Compound, Space group, Theory, Density [g/cm3], Energy relative to competing phases [meV/atom], Cohesion energy [eV per atom], Electronic DOS g(EF) [per eV per atom]
WNiP2, P63/mmc, r2SCAN meta-GGA, 9.41, -49, 5.36, 0.24